| crystal | space group | case | method | result |
|---|---|---|---|---|
| orthorhombic Nb-W-Mo compound Nb3W2Mo2 | Fmm2, no. 42 | +1.5% (001) biaxial strain | r2SCAN meta-GGA | DOS within ~0.2 eV of E_F 0.642 states/eV per atom; energy relative to the unstrained structure 6.617 meV per atom; mean in-plane stress (negative in compression) 4.423 GPa |
| ReSSe | - | sheet | GGA-PBEsol | DOS within ~0.2 eV of E_F 0.535 states/eV per atom |